crystal	system	method	remark	ΔBE(Cl 2p3/2) vs. Cl bonded to Si in Si2Cl6(g) (adsorbate-free surface work function Φ added) [eV]
bare Cu(100) surface	Cl atom (in Cl5Si2; bonded to Si, and to Cu of the surface; Cl-Si 2.09 Å, Cl-surface Cu 2.60 Å) of reacted Si2Cl6 (split into Cl5Si2 (on Cu) and Cl (on Cu)), 0.99 nm⁻² coverage	PBEsol ΔSCF on r²SCAN+rVV10 geometries	not checked against measurements; other products may be lower	-1.93